| formula | symmetry | case | theory | remark | result |
|---|---|---|---|---|---|
| Mo | #229 | Al_Mo-H_i pair, 108-site cell, d_pair = 1.81 Å, 2 host neighbors in common, CN(H–Mo) = 3 | RPBE on rescaled r²SCAN geometries | not checked against measurements | binding energy of the complex (positive if association is favoured) 0.024 eV |
| Ru | #194 | Al_Ru–P_Ru defect pair, separated by 2.95 Å, their lattice sites by 2.71 Å, 3 host atoms adjacent to both, 96-site supercell | RPBE on rescaled r²SCAN geometries | the same calculation in r2SCAN missed its lab check on indium's pairs in Cu and Ag; the interaction reaches far, so further shells and periodic images may matter; may not be converged with the k-mesh | binding energy of the complex (positive if association is favoured) 0.005 eV |
| single S atom on free-standing 1L h-BN with a one-ring hexavacancy | - | - | rev-vdW-DF2 on r²SCAN+rVV10 geometries | barely checked against measurements | binding energy at the most stable site (relative to the free atom, positive if bound) 6.07 eV; energy of the most stable site referenced to the pristine-sheet adatom -5.09 eV |
| single Si atom on freestanding 1L h-BN with one V_B defect | - | - | rev-vdW-DF2 on r²SCAN+rVV10 geometries | barely checked against measurements | binding energy at the most stable site (relative to the free atom, positive if bound) 11.64 eV; energy of the most stable site referenced to the pristine-sheet adatom -10.86 eV |
| one B atom on free-standing monolayer h-BN with a 21.8° tilt boundary of pentagons and heptagons, with B-B bonds | - | relaxed defect with distinct sides, one designated upper | HSE06-D3(BJ) on r²SCAN+rVV10 geometries | barely checked against measurements | binding energy at the most stable site (relative to the free atom, positive if bound) 2.80 eV; energy of the most stable site referenced to the pristine-sheet adatom -2.21 eV |
| Cu | Fm-3m | Mo-Mo pair (Mo on Cu's site), 108-site supercell, 3.65 Å apart, on lattice sites 3.57 Å apart, sharing 4 host neighbours | PBEsol on rescaled r²SCAN geometries | the same calculation in r2SCAN missed its lab check on indium's pairs in Cu and Ag; the interaction reaches far, so further shells and periodic images may matter | binding energy of the complex (positive if association is favoured) 0.118 eV |
| one Sc atom on a free-standing graphene membrane with a F-terminated nanopore made by removing one six-membered ring, with 6 rim atoms bearing one F each | - | - | RPBE on r²SCAN+rVV10 geometries | the same calculation in r2SCAN+rVV10 missed its lab check; a lower state that displaces an atom of the sheet isn't counted | binding energy at the most stable site, relative to the free atom (positive = bound) 1.57 eV; most favourable site energy, adatom on the perfect sheet taken as zero -0.71 eV |
| single Cl atom on pristine freestanding graphene | - | - | rev-vdW-DF2 on r²SCAN+rVV10 geometries | barely checked against measurements | binding energy at the most stable site (relative to the free atom, positive if bound) 1.07 eV; energy relative to ½ Cl2, at its deepest site 0.35 eV |
| single Cs atom on free-standing monolayer 1H-MoSe2 with one Se of the top layer substituted by O | - | - | r²SCAN+rVV10 | this method missed its lab check | binding energy at the most stable site, relative to the free atom (positive = bound) 2.51 eV; energy of the transition state for crossing the sheet, with the free atom as zero 7.75 eV; energy relative to bulk Cs at its deepest site -1.74 eV; E_TS for penetration vs. bulk Cs 8.53 eV; most favourable site energy, adatom on the perfect sheet taken as zero -0.68 eV; saddle-point energy for permeation through the sheet, relative to an adatom on the pristine sheet 9.58 eV |
| one F atom on free-standing graphene with a trivacancy | - | - | HSE06-D3(BJ) on r²SCAN+rVV10 geometries | barely checked against measurements | binding energy at the most stable site (relative to the free atom, positive if bound) 4.90 eV; energy relative to ½ F2, at its deepest site -4.14 eV; energy of the most stable site referenced to the pristine-sheet adatom -3.66 eV |
| Rh | #225 | Al_Rh-N_i pair, 108-site cell, d_pair = 2.08 Å, 4 host neighbors in common, CN(N–Rh) = 5 | RPBE on rescaled r²SCAN geometries | not checked against measurements | binding energy of the complex (positive if association is favoured) -0.121 eV |
| one H atom on free-standing graphene with a divacancy rebuilt as three pentagons and three heptagons | - | - | HSE06-D3(BJ) on r²SCAN+rVV10 geometries | barely checked against measurements | binding energy at the most stable site (relative to the free atom, positive if bound) 2.76 eV; energy relative to ½ H2, at its deepest site -0.51 eV; energy of the most stable site referenced to the pristine-sheet adatom -1.99 eV |